{"compound": "a free-standing (001) film of 2 cation layers cut from tetragonal (P42/nmc) Hf0.5Zr0.5O2", "system": "indexed on a 3.6 × 3.6 × 5.2 Å cell, Hf and Zr in alternate planes, with 2 H2O taken up on each face per 26 Å² cell", "method": "HSE06 on r2SCAN+rVV10 geometries", "remark": "not checked against measurements; it may have no barrier to the lower form; sensitive to the arrangement of H; only metastable; the k-mesh can miss a band edge", "electron affinity Eea of the termination with the higher vacuum energy, using the bulk conduction band edge [eV]": 0.72, "E_vac − E_CBM(bulk) at the face with the lower vacuum level [eV]": 0.20}
{"compound": "unsupported 4-cation-layer slab model of the rutile (P42/mnm) TiO2 (110) surface", "system": "2×1 (38 Å²), 1×[O ⟶ 2 Cl] on each face", "method": "one-shot HSE06 on r2SCAN+rVV10 orbitals and geometries", "remark": "not checked against measurements; one-shot gaps come out too wide in this compound; the k-mesh can miss a band edge", "electron affinity from the bulk CBM, averaged over both surfaces [eV]": 5.00}